La2NiSb in Pnma
functional: HSE12s
density of states within about 0.4 eV of the Fermi level: 0.654 states/eV per atom

Sr3Cu2Fe2As4 in P-3m1, neutral As-on-Fe antisite, 33-atom cell
functional: HISS
density of states within about 0.4 eV of the Fermi level: 0.101 states/eV per atom
spin polarisation near the Fermi level: -38.83 %
net spin moment of the cell: 18.79 μB
largest spin moment on one atom: 3.586 μB

orthorhombic La<sub>4</sub>PtPd<sub>3</sub> in Pmm2, orthorhombic, indium dopant on a palladium site (site 2 of 3), x_In = 16.7%
functional: LAK
density of states within about 0.4 eV of the Fermi level: 0.720 states/eV per atom

orthorhombic Sr<sub>2</sub>CaAu in Cmcm, orthorhombic, sodium dopant on a calcium site, 1 of 6 replaced
functional: DFT (r2SCAN)
density of states within about 0.4 eV of the Fermi level: 0.858 states/eV per atom

orthorhombic Zn<sub>8</sub>S<sub>3</sub>O<sub>2</sub>SeTe<sub>2</sub> in Pmm2, orthorhombic
functional: WC
density of states within about 0.4 eV of the Fermi level: 0.119 states/eV per atom

2H-tantalum diselenide, iodine dopant on a selenium site, 1 of 16 replaced
functional: r2SCAN+rVV10
remark: doubtful: the cells may differ in a second way, such as a distortion that only some of them made, so their differences needn't come from the stated change
density of states within about 0.4 eV of the Fermi level: 0.486 states/eV per atom

Y6In2O in Fm-3m, Si substituting for In, 1 in 8
functional: DFT (PBEsol)
density of states within about 0.4 eV of the Fermi level: 0.890 states/eV per atom

rhombohedral BaMoO<sub>3</sub> in R-3m, rhombohedral
functional: DFT (r2SCAN)
density of states within about 0.4 eV of the Fermi level: 0.382 states/eV per atom
spin polarisation near the Fermi level: 30.10 %
largest spin moment on one atom: 1.025 μB

monoclinic HfZr<sub>3</sub>Ta<sub>2</sub>N<sub>6</sub> in Cm, monoclinic, sulfur dopant on a nitrogen site (next to 2 Hf, 2 Ta and 2 Zr), 1 of 18 replaced
functional: r2SCAN+rVV10
density of states within about 0.4 eV of the Fermi level: 0.339 states/eV per atom

tetragonal Sc<sub>2</sub>Rh<sub>4</sub>Cu<sub>2</sub>B in I4/mmm, tetragonal, aluminum dopant on a boron site, 1 of 4 replaced
functional: DFT (PBEsol)
density of states within about 0.4 eV of the Fermi level: 0.392 states/eV per atom

Pt7ZnCu in P312
functional: DFT (PBEsol)
density of states within about 0.4 eV of the Fermi level: 0.847 states/eV per atom
shear modulus (Hill average): 84.80 GPa
Young's modulus (Hill average): 229.2 GPa
highest zone-centre vibration of the computed cell: 207.7 cm⁻¹
energy of mixing from Pt7Cu2 and Pt7Zn2 in the P-31m structure: -13.57 meV/atom
Poisson's ratio (Hill average): 0.352

Ta7NbN4 in P3m1, neutral Nb vacancy, 48-atom cell
functional: r2SCAN+SOC
density of states within about 0.4 eV of the Fermi level: 0.418 states/eV per atom